Relaxed structures from a DFT study of the reaction CH3* → CH2* + H* (decomposition of an adsorbed fragment; the group's H moves to a surface Si atom that is two bonds from its site) at the two atoms of one dimer (Si-CH3 and Si-H) on otherwise clean Si0.5Ge0.5(001)-2×1, strained to the lattice of Si (−2.0%)

They can include metastable forms and reference structures, such as a clean host or a free molecule. Learned potentials proposed many of the starting structures, and made any amorphous part.

A slab (CGe55H36Si57), relaxed in r2SCAN+rVV10 with the first 64 atoms held:
149
Lattice="15.3748 0 0 0 15.3748 0 0 0 25" pbc="T T F"
H 1.922 0.803 6.033
H 5.766 0.766 6
H 9.609 0.803 6.033
H 13.453 0.766 6
H 1.922 3.04 6.033
H 9.609 3.04 6.033
H 5.766 3.078 6
H 13.453 3.078 6
H 1.922 4.647 6.033
H 5.766 4.647 6.033
H 9.609 4.61 6
H 13.453 4.61 6
H 1.922 6.884 6.033
H 5.766 6.884 6.033
H 9.609 6.921 6
H 13.453 6.921 6
H 1.922 8.453 6
H 5.766 8.453 6
H 9.609 8.453 6
H 13.453 8.491 6.033
H 13.453 10.728 6.033
H 1.922 10.765 6
H 5.766 10.765 6
H 9.609 10.765 6
H 1.922 12.335 6.033
H 5.766 12.335 6.033
H 9.609 12.297 6
H 13.453 12.335 6.033
H 1.922 14.571 6.033
H 5.766 14.571 6.033
H 9.609 14.609 6
H 13.453 14.571 6.033
Si 1.922 1.922 7.018
Ge 5.766 1.922 7.018
Si 9.609 1.922 7.018
Ge 13.453 1.922 7.018
Si 1.922 5.766 7.018
Si 5.766 5.766 7.018
Ge 9.609 5.766 7.018
Ge 13.453 5.766 7.018
Ge 1.922 9.609 7.018
Ge 5.766 9.609 7.018
Ge 9.609 9.609 7.018
Si 13.453 9.609 7.018
Si 1.922 13.453 7.018
Si 5.766 13.453 7.018
Ge 9.609 13.453 7.018
Si 13.453 13.453 7.018
Si 0 1.922 8.424
Ge 3.844 1.922 8.424
Si 7.687 1.922 8.424
Ge 11.531 1.922 8.424
Ge 0 5.766 8.424
Si 3.844 5.766 8.424
Ge 7.687 5.766 8.424
Ge 11.531 5.766 8.424
Ge 0 9.609 8.424
Si 3.844 9.609 8.424
Si 7.687 9.609 8.424
Si 11.531 9.609 8.424
Ge 0 13.453 8.424
Ge 3.844 13.453 8.424
Si 7.687 13.453 8.424
Si 11.531 13.453 8.424
Si 7.694 0.002 9.777
Si 15.345 0.028 9.807
Ge 7.631 3.818 9.842
Si 11.562 3.841 9.828
Ge 15.292 3.813 9.839
Si 3.854 3.87 9.788
Si 0.019 7.688 9.82
Ge 3.887 7.69 9.816
Ge 7.7 7.712 9.844
Ge 11.583 7.717 9.844
Ge 3.844 11.501 9.839
Si 7.67 11.529 9.789
Si 11.523 11.531 9.777
Si 15.338 11.532 9.821
Ge 3.873 0 9.867
Ge 11.58 15.344 9.864
Si 1.887 0.033 11.122
Ge 1.926 3.814 11.143
Si 1.932 7.723 11.127
Si 1.869 11.511 11.133
Si 9.598 11.525 11.106
Si 9.585 15.36 11.139
Ge 9.622 3.799 11.172
Si 9.647 7.712 11.171
Si 13.511 -0.001 11.306
Si 13.397 3.815 11.301
Ge 5.69 3.855 11.326
Ge 13.533 7.708 11.318
Ge 5.786 11.519 11.311
Ge 13.418 11.546 11.269
Ge 5.836 15.372 11.31
Ge 5.792 7.701 11.353
Si 1.924 1.886 12.512
Si 9.59 1.858 12.528
Ge 1.924 5.799 12.514
Ge 9.603 5.78 12.539
Si 1.907 9.617 12.479
Si 9.572 9.627 12.472
Si 9.575 13.44 12.455
Ge 1.898 13.47 12.478
Si 13.43 1.914 12.69
Si 13.505 9.638 12.733
Si 13.48 13.47 12.717
Ge 5.71 1.918 12.804
Ge 13.516 5.729 12.766
Ge 5.798 5.77 12.836
Ge 5.774 13.448 12.81
Ge 5.783 9.622 12.852
Ge 0.041 2.047 14.028
Si 3.687 9.508 14.045
Ge 11.465 9.565 13.987
Si 0.105 9.714 14.018
Si 0.05 13.285 14.042
Ge 11.447 13.625 14
Si 3.678 1.776 14.073
Ge 11.455 1.828 14.052
Ge 7.765 2.005 14.135
Si 0.123 5.642 14.12
Ge 11.503 5.812 14.138
Si 7.861 9.682 14.074
Si 7.827 13.327 14.056
Si 3.723 13.612 14.076
Ge 7.829 5.733 14.187
Ge 3.762 5.938 14.169
Si 0.962 7.696 14.804
Ge 2.818 11.563 14.843
Si 8.697 15.334 14.835
Ge 2.821 3.839 14.91
Si 10.511 3.824 14.872
Ge 10.491 11.587 14.87
Ge 0.909 15.325 14.9
Si 10.765 7.733 15.33
Si 8.368 7.762 15.341
Si 0.52 11.501 15.534
Si 0.522 3.84 15.606
Si 3.161 7.792 15.599
Si 8.211 11.525 15.557
Ge 3.286 -0.001 15.718
Ge 10.976 0.006 15.713
Ge 8.273 3.833 15.781
H 11.371 7.804 16.692
H 6.585 7.824 17.059
C 7.678 7.815 17.092
H 8.01 8.714 17.615
H 7.995 6.939 17.661

A slab (CGe55H36Si57), relaxed in r2SCAN+rVV10 with the first 64 atoms held:
149
Lattice="15.3748 0 0 0 15.3748 0 0 0 25" pbc="T T F"
H 1.922 0.803 6.033
H 5.766 0.766 6
H 9.609 0.803 6.033
H 13.453 0.766 6
H 1.922 3.04 6.033
H 9.609 3.04 6.033
H 5.766 3.078 6
H 13.453 3.078 6
H 1.922 4.647 6.033
H 5.766 4.647 6.033
H 9.609 4.61 6
H 13.453 4.61 6
H 1.922 6.884 6.033
H 5.766 6.884 6.033
H 9.609 6.921 6
H 13.453 6.921 6
H 1.922 8.453 6
H 5.766 8.453 6
H 9.609 8.453 6
H 13.453 8.491 6.033
H 13.453 10.728 6.033
H 1.922 10.765 6
H 5.766 10.765 6
H 9.609 10.765 6
H 1.922 12.335 6.033
H 5.766 12.335 6.033
H 9.609 12.297 6
H 13.453 12.335 6.033
H 1.922 14.571 6.033
H 5.766 14.571 6.033
H 9.609 14.609 6
H 13.453 14.571 6.033
Si 1.922 1.922 7.018
Ge 5.766 1.922 7.018
Si 9.609 1.922 7.018
Ge 13.453 1.922 7.018
Si 1.922 5.766 7.018
Si 5.766 5.766 7.018
Ge 9.609 5.766 7.018
Ge 13.453 5.766 7.018
Ge 1.922 9.609 7.018
Ge 5.766 9.609 7.018
Ge 9.609 9.609 7.018
Si 13.453 9.609 7.018
Si 1.922 13.453 7.018
Si 5.766 13.453 7.018
Ge 9.609 13.453 7.018
Si 13.453 13.453 7.018
Si 0 1.922 8.424
Ge 3.844 1.922 8.424
Si 7.687 1.922 8.424
Ge 11.531 1.922 8.424
Ge 0 5.766 8.424
Si 3.844 5.766 8.424
Ge 7.687 5.766 8.424
Ge 11.531 5.766 8.424
Ge 0 9.609 8.424
Si 3.844 9.609 8.424
Si 7.687 9.609 8.424
Si 11.531 9.609 8.424
Ge 0 13.453 8.424
Ge 3.844 13.453 8.424
Si 7.687 13.453 8.424
Si 11.531 13.453 8.424
Si 7.666 0 9.79
Si 15.318 0.029 9.814
Ge 7.677 3.816 9.834
Si 11.602 3.845 9.832
Ge 15.33 3.815 9.845
Si 3.894 3.868 9.788
Ge 3.825 7.688 9.818
Ge 7.657 7.714 9.842
Ge 11.544 7.718 9.842
Si 15.343 7.686 9.824
Ge 3.879 11.504 9.834
Si 7.702 11.527 9.772
Si 11.56 11.531 9.78
Si 15.366 11.533 9.815
Ge 11.546 15.342 9.862
Ge 3.833 15.373 9.873
Si 1.849 0.029 11.147
Ge 1.979 3.814 11.143
Si 1.868 7.716 11.143
Si 1.908 11.512 11.117
Si 9.624 11.521 11.089
Ge 9.665 3.809 11.173
Si 9.595 7.724 11.163
Si 9.555 15.348 11.155
Si 13.467 0.007 11.301
Ge 5.75 3.84 11.313
Si 13.443 3.833 11.312
Ge 5.732 7.699 11.337
Ge 13.476 7.712 11.325
Ge 5.839 11.527 11.29
Ge 13.469 11.542 11.275
Ge 5.788 15.367 11.317
Si 1.924 1.896 12.524
Si 9.6 1.864 12.523
Ge 1.919 5.787 12.536
Ge 9.664 5.798 12.527
Si 1.906 9.63 12.467
Si 9.646 9.637 12.464
Ge 1.907 13.447 12.492
Si 9.593 13.411 12.46
Si 13.443 1.922 12.687
Si 13.481 9.64 12.747
Si 13.499 13.481 12.706
Ge 5.722 1.918 12.813
Ge 13.479 5.743 12.791
Ge 5.757 5.765 12.809
Ge 5.756 9.626 12.814
Ge 5.795 13.434 12.813
Ge 0.042 1.867 14.042
Si 0.1 9.546 14
Si 7.845 9.611 14.008
Si 3.678 9.707 14.034
Ge 11.455 9.675 14.028
Ge 11.472 13.324 13.984
Ge 7.79 1.775 14.119
Si 3.689 1.998 14.082
Ge 11.475 2.059 14.062
Si 0.094 5.91 14.119
Ge 7.799 5.866 14.135
Si 3.746 13.277 14.077
Si 7.842 13.545 14.075
Si 0.049 13.569 14.07
Ge 3.763 5.635 14.218
Ge 11.457 5.725 14.16
Si 2.802 7.698 14.812
Si 0.949 11.562 14.779
Si 8.784 11.573 14.818
Si 0.953 3.892 14.851
Ge 2.854 15.311 14.882
Ge 10.554 15.362 14.873
Ge 8.778 3.819 14.975
Si 10.887 7.74 15.292
Si 8.497 7.798 15.358
Si 0.577 7.766 15.516
Si 11.07 3.848 15.644
Si 8.268 15.301 15.617
Ge 3.222 11.489 15.662
Ge 11.054 11.525 15.677
Ge 0.475 15.371 15.69
Ge 3.213 3.743 15.752
H 11.412 7.816 16.689
H 6.673 7.89 17.052
C 7.764 7.868 17.09
H 8.11 8.763 17.61
H 8.073 6.995 17.668

A slab (CGe55H38Si57), relaxed in r2SCAN+rVV10 with the first 64 atoms held:
151
Lattice="15.3748 0 0 0 15.3748 0 0 0 25" pbc="T T F"
H 1.922 0.803 6.033
H 5.766 0.766 6
H 9.609 0.803 6.033
H 13.453 0.766 6
H 1.922 3.04 6.033
H 9.609 3.04 6.033
H 5.766 3.078 6
H 13.453 3.078 6
H 1.922 4.647 6.033
H 5.766 4.647 6.033
H 9.609 4.61 6
H 13.453 4.61 6
H 1.922 6.884 6.033
H 5.766 6.884 6.033
H 9.609 6.921 6
H 13.453 6.921 6
H 1.922 8.453 6
H 5.766 8.453 6
H 9.609 8.453 6
H 13.453 8.491 6.033
H 13.453 10.728 6.033
H 1.922 10.765 6
H 5.766 10.765 6
H 9.609 10.765 6
H 1.922 12.335 6.033
H 5.766 12.335 6.033
H 9.609 12.297 6
H 13.453 12.335 6.033
H 1.922 14.571 6.033
H 5.766 14.571 6.033
H 9.609 14.609 6
H 13.453 14.571 6.033
Si 1.922 1.922 7.018
Ge 5.766 1.922 7.018
Si 9.609 1.922 7.018
Ge 13.453 1.922 7.018
Si 1.922 5.766 7.018
Si 5.766 5.766 7.018
Ge 9.609 5.766 7.018
Ge 13.453 5.766 7.018
Ge 1.922 9.609 7.018
Ge 5.766 9.609 7.018
Ge 9.609 9.609 7.018
Si 13.453 9.609 7.018
Si 1.922 13.453 7.018
Si 5.766 13.453 7.018
Ge 9.609 13.453 7.018
Si 13.453 13.453 7.018
Si 0 1.922 8.424
Ge 3.844 1.922 8.424
Si 7.687 1.922 8.424
Ge 11.531 1.922 8.424
Ge 0 5.766 8.424
Si 3.844 5.766 8.424
Ge 7.687 5.766 8.424
Ge 11.531 5.766 8.424
Ge 0 9.609 8.424
Si 3.844 9.609 8.424
Si 7.687 9.609 8.424
Si 11.531 9.609 8.424
Ge 0 13.453 8.424
Ge 3.844 13.453 8.424
Si 7.687 13.453 8.424
Si 11.531 13.453 8.424
Si 7.668 0.005 9.809
Si 15.309 0.03 9.816
Ge 7.67 3.812 9.825
Si 11.634 3.825 9.797
Ge 15.345 3.811 9.841
Si 3.884 3.855 9.77
Ge 3.826 7.699 9.802
Ge 7.672 7.718 9.841
Ge 11.577 7.74 9.814
Si 15.366 7.691 9.814
Ge 3.886 11.498 9.85
Si 7.691 11.522 9.787
Si 11.518 11.519 9.806
Si 15.351 11.531 9.824
Ge 3.843 0.003 9.887
Ge 11.508 15.355 9.888
Si 1.843 0.026 11.145
Ge 9.698 3.735 11.093
Ge 1.987 3.812 11.148
Si 1.882 7.716 11.14
Si 9.643 7.781 11.122
Si 1.899 11.512 11.119
Si 9.523 0.012 11.235
Si 9.581 11.484 11.155
Si 13.449 0.011 11.304
Ge 5.724 3.798 11.282
Si 13.456 3.814 11.295
Ge 5.723 7.738 11.308
Ge 13.502 7.726 11.297
Ge 5.844 11.506 11.335
Ge 13.439 11.538 11.287
Ge 5.8 -0.001 11.355
Ge 9.833 5.779 12.276
Si 1.908 1.891 12.523
Ge 1.963 5.79 12.54
Si 1.895 9.627 12.465
Ge 1.891 13.447 12.498
Si 9.527 13.411 12.477
Si 9.51 1.937 12.625
Si 9.534 9.584 12.581
Si 13.425 1.924 12.702
Ge 13.568 5.745 12.721
Ge 5.711 5.764 12.679
Si 13.482 13.484 12.711
Si 13.469 9.625 12.756
Ge 5.79 13.433 12.841
Ge 5.744 1.933 12.872
Ge 5.787 9.593 12.886
Ge 7.904 5.787 13.601
Ge 0.032 1.863 14.048
Ge 11.532 5.787 14.004
Si 0.093 9.535 14.003
Ge 11.429 9.573 14.037
Si 3.667 9.695 14.026
Ge 11.431 13.409 13.957
Si 3.674 1.988 14.075
Ge 11.441 2.015 14.074
Si 0.131 5.91 14.109
Si 3.73 13.268 14.084
Si 7.838 13.466 14.106
Si 0.033 13.567 14.078
Ge 3.814 5.636 14.23
Si 7.803 9.469 14.25
Ge 7.757 1.988 14.327
Si 0.965 3.886 14.846
Si 2.804 7.687 14.81
Si 0.933 11.557 14.781
Ge 10.443 0.005 14.938
Ge 2.843 15.303 14.889
Si 10.849 3.956 15.315
Si 8.46 7.326 15.287
Si 10.831 7.637 15.283
Si 8.356 11.507 15.328
Ge 10.793 11.516 15.336
Ge 8.436 4.268 15.378
Si 0.574 7.756 15.526
Si 8.187 15.308 15.606
Ge 3.222 3.734 15.744
Ge 3.202 11.474 15.66
Ge 0.462 15.368 15.696
C 7.961 5.942 16.586
H 11.474 3.958 16.669
H 6.875 5.914 16.723
H 11.394 7.619 16.666
H 7.86 11.578 16.733
H 11.431 11.579 16.73
H 8.437 5.963 17.568

A slab (CGe55H36Si57), relaxed in r2SCAN+rVV10 with the first 64 atoms held:
149
Lattice="15.3748 0 0 0 15.3748 0 0 0 25" pbc="T T F"
H 1.922 0.803 6.033
H 5.766 0.766 6
H 9.609 0.803 6.033
H 13.453 0.766 6
H 1.922 3.04 6.033
H 9.609 3.04 6.033
H 5.766 3.078 6
H 13.453 3.078 6
H 1.922 4.647 6.033
H 5.766 4.647 6.033
H 9.609 4.61 6
H 13.453 4.61 6
H 1.922 6.884 6.033
H 5.766 6.884 6.033
H 9.609 6.921 6
H 13.453 6.921 6
H 1.922 8.453 6
H 5.766 8.453 6
H 9.609 8.453 6
H 13.453 8.491 6.033
H 13.453 10.728 6.033
H 1.922 10.765 6
H 5.766 10.765 6
H 9.609 10.765 6
H 1.922 12.335 6.033
H 5.766 12.335 6.033
H 9.609 12.297 6
H 13.453 12.335 6.033
H 1.922 14.571 6.033
H 5.766 14.571 6.033
H 9.609 14.609 6
H 13.453 14.571 6.033
Si 1.922 1.922 7.018
Ge 5.766 1.922 7.018
Si 9.609 1.922 7.018
Ge 13.453 1.922 7.018
Si 1.922 5.766 7.018
Si 5.766 5.766 7.018
Ge 9.609 5.766 7.018
Ge 13.453 5.766 7.018
Ge 1.922 9.609 7.018
Ge 5.766 9.609 7.018
Ge 9.609 9.609 7.018
Si 13.453 9.609 7.018
Si 1.922 13.453 7.018
Si 5.766 13.453 7.018
Ge 9.609 13.453 7.018
Si 13.453 13.453 7.018
Si 0 1.922 8.424
Ge 3.844 1.922 8.424
Si 7.687 1.922 8.424
Ge 11.531 1.922 8.424
Ge 0 5.766 8.424
Si 3.844 5.766 8.424
Ge 7.687 5.766 8.424
Ge 11.531 5.766 8.424
Ge 0 9.609 8.424
Si 3.844 9.609 8.424
Si 7.687 9.609 8.424
Si 11.531 9.609 8.424
Ge 0 13.453 8.424
Ge 3.844 13.453 8.424
Si 7.687 13.453 8.424
Si 11.531 13.453 8.424
Si 7.668 0.005 9.807
Si 15.309 0.03 9.815
Ge 7.673 3.812 9.828
Si 11.634 3.824 9.798
Ge 15.345 3.811 9.84
Si 3.884 3.855 9.77
Ge 3.822 7.699 9.798
Ge 7.672 7.718 9.84
Ge 11.577 7.74 9.815
Si 15.365 7.69 9.814
Ge 3.886 11.498 9.85
Si 7.693 11.522 9.789
Si 11.518 11.519 9.807
Si 15.351 11.531 9.823
Ge 3.842 0.003 9.886
Ge 11.505 15.355 9.89
Si 1.842 0.026 11.144
Ge 9.702 3.73 11.1
Ge 1.987 3.813 11.148
Si 1.881 7.716 11.14
Si 9.642 7.784 11.125
Si 1.899 11.514 11.118
Si 9.52 0.011 11.238
Si 9.583 11.486 11.16
Si 13.449 0.01 11.301
Ge 5.724 3.796 11.281
Si 13.457 3.815 11.294
Ge 5.718 7.74 11.301
Ge 13.501 7.722 11.297
Ge 5.844 11.507 11.336
Ge 13.441 11.536 11.286
Ge 5.798 0 11.352
Ge 9.833 5.777 12.276
Si 1.909 1.892 12.522
Ge 1.963 5.79 12.539
Si 1.895 9.629 12.464
Ge 1.891 13.449 12.497
Si 9.519 13.41 12.486
Si 9.505 1.935 12.635
Si 9.528 9.591 12.588
Si 13.43 1.924 12.698
Ge 13.568 5.743 12.725
Ge 5.706 5.765 12.67
Si 13.485 13.484 12.707
Si 13.472 9.623 12.756
Ge 5.786 13.436 12.84
Ge 5.744 1.931 12.873
Ge 5.784 9.59 12.882
Ge 7.896 5.793 13.593
Ge 0.033 1.862 14.048
Ge 11.536 5.776 14.015
Si 0.095 9.532 14.004
Ge 11.436 9.565 14.039
Si 3.667 9.696 14.022
Ge 11.44 13.4 13.958
Si 3.674 1.985 14.074
Ge 11.453 2.016 14.076
Si 0.133 5.91 14.11
Si 3.729 13.269 14.083
Si 7.827 13.474 14.11
Si 0.032 13.567 14.077
Ge 3.815 5.633 14.227
Ge 7.751 1.98 14.334
Si 7.794 9.464 14.251
Si 0.965 3.885 14.845
Si 2.812 7.686 14.806
Si 0.932 11.557 14.779
Ge 10.451 0.002 14.924
Ge 2.842 15.302 14.89
Si 10.835 3.945 15.304
Si 8.455 7.321 15.288
Si 10.826 7.631 15.282
Si 8.331 11.508 15.323
Ge 10.785 11.511 15.342
Ge 8.422 4.267 15.373
Si 0.585 7.755 15.527
Si 8.194 15.307 15.613
Ge 3.223 3.732 15.742
Ge 3.202 11.473 15.657
Ge 0.46 15.367 15.696
C 7.955 5.936 16.584
H 6.87 5.912 16.724
H 11.391 7.624 16.663
H 7.832 11.574 16.727
H 8.436 5.954 17.564

A slab (CGe55H36Si57), relaxed in r2SCAN+rVV10 with the first 64 atoms held:
149
Lattice="15.3748 0 0 0 15.3748 0 0 0 25" pbc="T T F"
H 1.922 0.803 6.033
H 5.766 0.766 6
H 9.609 0.803 6.033
H 13.453 0.766 6
H 1.922 3.04 6.033
H 9.609 3.04 6.033
H 5.766 3.078 6
H 13.453 3.078 6
H 1.922 4.647 6.033
H 5.766 4.647 6.033
H 9.609 4.61 6
H 13.453 4.61 6
H 1.922 6.884 6.033
H 5.766 6.884 6.033
H 9.609 6.921 6
H 13.453 6.921 6
H 1.922 8.453 6
H 5.766 8.453 6
H 9.609 8.453 6
H 13.453 8.491 6.033
H 13.453 10.728 6.033
H 1.922 10.765 6
H 5.766 10.765 6
H 9.609 10.765 6
H 1.922 12.335 6.033
H 5.766 12.335 6.033
H 9.609 12.297 6
H 13.453 12.335 6.033
H 1.922 14.571 6.033
H 5.766 14.571 6.033
H 9.609 14.609 6
H 13.453 14.571 6.033
Si 1.922 1.922 7.018
Ge 5.766 1.922 7.018
Si 9.609 1.922 7.018
Ge 13.453 1.922 7.018
Si 1.922 5.766 7.018
Si 5.766 5.766 7.018
Ge 9.609 5.766 7.018
Ge 13.453 5.766 7.018
Ge 1.922 9.609 7.018
Ge 5.766 9.609 7.018
Ge 9.609 9.609 7.018
Si 13.453 9.609 7.018
Si 1.922 13.453 7.018
Si 5.766 13.453 7.018
Ge 9.609 13.453 7.018
Si 13.453 13.453 7.018
Si 0 1.922 8.424
Ge 3.844 1.922 8.424
Si 7.687 1.922 8.424
Ge 11.531 1.922 8.424
Ge 0 5.766 8.424
Si 3.844 5.766 8.424
Ge 7.687 5.766 8.424
Ge 11.531 5.766 8.424
Ge 0 9.609 8.424
Si 3.844 9.609 8.424
Si 7.687 9.609 8.424
Si 11.531 9.609 8.424
Ge 0 13.453 8.424
Ge 3.844 13.453 8.424
Si 7.687 13.453 8.424
Si 11.531 13.453 8.424
Si 7.671 0 9.795
Si 15.321 0.027 9.812
Ge 7.672 3.822 9.843
Ge 15.332 3.811 9.838
Si 3.886 3.862 9.779
Si 11.581 3.856 9.843
Ge 3.828 7.687 9.815
Ge 7.664 7.712 9.843
Ge 11.547 7.717 9.843
Si 15.348 7.687 9.819
Ge 3.871 11.506 9.825
Si 7.711 11.525 9.775
Si 11.56 11.529 9.78
Si 15.369 11.535 9.81
Ge 3.843 0 9.879
Ge 11.543 15.341 9.865
Si 1.852 0.032 11.144
Ge 1.977 3.809 11.142
Si 1.871 7.718 11.139
Si 1.906 11.515 11.116
Si 9.633 11.529 11.106
Si 9.558 0.001 11.168
Ge 9.645 3.849 11.214
Si 9.599 7.724 11.175
Ge 5.799 0.007 11.332
Ge 5.727 3.806 11.301
Si 13.442 3.808 11.29
Ge 5.738 7.678 11.33
Ge 13.483 7.706 11.316
Ge 5.83 11.542 11.269
Ge 13.474 11.55 11.266
Si 13.469 15.371 11.296
Si 1.926 1.894 12.53
Si 9.556 1.896 12.534
Ge 1.919 5.789 12.526
Si 1.902 9.631 12.462
Si 9.667 9.622 12.484
Si 9.596 13.427 12.47
Ge 1.907 13.45 12.488
Ge 9.648 5.865 12.622
Si 13.44 1.906 12.677
Ge 13.502 5.714 12.746
Si 13.498 9.646 12.723
Si 13.495 13.477 12.712
Ge 5.749 5.73 12.778
Ge 5.713 9.633 12.762
Ge 5.791 13.433 12.809
Ge 5.77 1.915 12.854
Ge 0.034 1.847 14.042
Ge 11.455 1.992 14.016
Si 0.1 9.534 13.997
Si 3.668 9.709 14.029
Si 7.779 9.658 13.968
Ge 11.495 9.654 14.025
Ge 11.47 13.324 14.005
Si 3.705 1.997 14.075
Ge 11.523 5.726 14.148
Si 0.097 5.889 14.101
Si 3.743 13.28 14.073
Si 7.836 13.534 14.078
Si 0.052 13.557 14.066
Ge 7.841 1.935 14.18
Ge 7.721 5.53 14.194
Ge 3.767 5.621 14.2
Si 0.954 3.87 14.841
Si 2.814 7.686 14.796
Si 0.951 11.55 14.776
Si 8.795 11.569 14.829
Ge 2.861 15.318 14.881
Ge 10.495 15.34 14.887
Si 8.285 7.65 14.983
Si 10.766 3.823 15.371
Si 11.375 7.724 15.396
Si 0.585 7.745 15.5
Si 8.219 15.335 15.572
Ge 3.213 3.738 15.744
Ge 3.223 11.49 15.66
Ge 11.066 11.502 15.666
Ge 0.478 15.356 15.689
Ge 8.31 3.755 15.842
C 9.652 7.718 16.231
H 12.41 7.815 16.468
H 11.543 3.75 16.647
H 9.583 8.636 16.826
H 9.595 6.851 16.898

A slab (CGe55H36Si57), relaxed in r2SCAN+rVV10 with the first 64 atoms held:
149
Lattice="15.3748 0 0 0 15.3748 0 0 0 25" pbc="T T F"
H 1.922 0.803 6.033
H 5.766 0.766 6
H 9.609 0.803 6.033
H 13.453 0.766 6
H 1.922 3.04 6.033
H 9.609 3.04 6.033
H 5.766 3.078 6
H 13.453 3.078 6
H 1.922 4.647 6.033
H 5.766 4.647 6.033
H 9.609 4.61 6
H 13.453 4.61 6
H 1.922 6.884 6.033
H 5.766 6.884 6.033
H 9.609 6.922 6
H 13.453 6.922 6
H 1.922 8.453 6
H 5.766 8.453 6
H 9.609 8.453 6
H 13.453 8.491 6.033
H 13.453 10.728 6.033
H 1.922 10.765 6
H 5.766 10.765 6
H 9.609 10.765 6
H 1.922 12.335 6.033
H 5.766 12.335 6.033
H 9.609 12.297 6
H 13.453 12.335 6.033
H 1.922 14.571 6.033
H 5.766 14.571 6.033
H 9.609 14.609 6
H 13.453 14.571 6.033
Si 1.922 1.922 7.018
Ge 5.766 1.922 7.018
Si 9.609 1.922 7.018
Ge 13.453 1.922 7.018
Si 1.922 5.766 7.018
Si 5.766 5.766 7.018
Ge 9.609 5.766 7.018
Ge 13.453 5.766 7.018
Ge 1.922 9.609 7.018
Ge 5.766 9.609 7.018
Ge 9.609 9.609 7.018
Si 13.453 9.609 7.018
Si 1.922 13.453 7.018
Si 5.766 13.453 7.018
Ge 9.609 13.453 7.018
Si 13.453 13.453 7.018
Si 0 1.922 8.424
Ge 3.844 1.922 8.424
Si 7.687 1.922 8.424
Ge 11.531 1.922 8.424
Ge 0 5.766 8.424
Si 3.844 5.766 8.424
Ge 7.687 5.766 8.424
Ge 11.531 5.766 8.424
Ge 0 9.609 8.424
Si 3.844 9.609 8.424
Si 7.687 9.609 8.424
Si 11.531 9.609 8.424
Ge 0 13.453 8.424
Ge 3.844 13.453 8.424
Si 7.687 13.453 8.424
Si 11.531 13.453 8.424
Si 7.673 0 9.794
Si 15.327 0.026 9.81
Ge 7.662 3.821 9.839
Ge 15.316 3.815 9.845
Si 3.879 3.863 9.782
Ge 3.832 7.684 9.819
Ge 7.67 7.712 9.849
Si 15.347 7.685 9.822
Si -0.001 11.534 9.813
Ge 3.876 11.505 9.827
Si 7.707 11.528 9.767
Si 11.58 11.536 9.765
Si 11.56 3.862 9.853
Ge 11.54 7.712 9.85
Ge 11.55 15.34 9.859
Ge 3.845 15.373 9.877
Si 1.856 0.028 11.146
Ge 1.967 3.808 11.142
Si 1.872 7.714 11.139
Si 1.912 11.513 11.119
Si 9.648 11.568 11.058
Si 9.567 0.011 11.157
Ge 9.617 3.884 11.226
Si 9.6 7.726 11.196
Si 13.476 -0.001 11.287
Ge 5.723 3.799 11.306
Si 13.422 3.822 11.305
Ge 5.743 7.659 11.338
Ge 13.479 7.702 11.321
Ge 5.835 11.528 11.274
Ge 13.479 11.547 11.272
Ge 5.8 15.372 11.329
Si 9.704 9.687 12.412
Si 1.929 1.892 12.526
Si 9.564 1.903 12.511
Ge 1.902 5.786 12.53
Si 1.914 9.627 12.462
Ge 1.913 13.447 12.494
Si 9.607 13.437 12.457
Si 13.447 1.906 12.67
Ge 9.567 5.873 12.674
Si 13.509 9.637 12.728
Si 13.503 13.483 12.706
Ge 5.747 5.712 12.8
Ge 13.476 5.729 12.784
Ge 5.718 9.612 12.772
Ge 5.796 13.423 12.807
Ge 5.772 1.901 12.851
Si 7.845 9.684 13.875
Ge 0.041 1.862 14.034
Ge 11.461 1.991 13.996
Si 0.113 9.546 13.996
Si 3.671 9.695 14.041
Ge 11.493 9.706 14.012
Ge 11.481 13.329 13.994
Si 3.706 1.986 14.072
Si 0.085 5.905 14.121
Si 3.751 13.271 14.08
Si 7.847 13.519 14.065
Si 0.053 13.572 14.071
Ge 7.856 1.877 14.153
Ge 3.75 5.612 14.206
Ge 11.463 5.714 14.171
Ge 7.677 5.463 14.289
Si 0.951 3.884 14.847
Si 2.799 7.676 14.808
Si 0.955 11.566 14.777
Si 8.83 11.566 14.805
Ge 2.863 15.308 14.883
Ge 10.493 15.339 14.871
Si 8.636 7.921 15.111
Si 10.983 7.757 15.285
Si 10.766 3.784 15.389
Si 0.574 7.763 15.516
Si 8.22 15.303 15.57
Ge 3.21 3.725 15.747
Ge 3.226 11.483 15.665
Ge 11.093 11.524 15.688
Ge 0.48 15.372 15.689
C 7.371 6.868 15.828
H 6.347 7.236 15.766
Ge 8.319 3.628 15.859
H 11.565 3.711 16.65
H 7.565 6.29 16.727
H 11.389 7.877 16.716
